DFT results

| Crystal | System | Theory | Lowest-energy spin multiplicity |
|---|---|---|---|
| gaseous BH(CO) | name: carbonylhydridoboron | ωB97M-V//ωB97X-D3(BJ) | 3 |
| gaseous FeO(OH)2 | name: dihydroxooxoiron | ωB97M-V//ωB97X-D3(BJ) | 5 |